Computed values

Within PBEsol, MgS4Sr (I222) is found to have a static permittivity of 11.8. Within r2SCAN, BiNa2O6Ta (R3) (+1.6% equibiaxial strain in (10-10), other strain components zero) is found to have a static permittivity of 46.9. pseudobrookite-type aluminium titanate (+2% strain applied along the [001] axis) was studied in PBEsol, where its static permittivity equals 16.9. MgO3Pd (P6322) was studied in r2SCAN, where its static permittivity equals 12.0.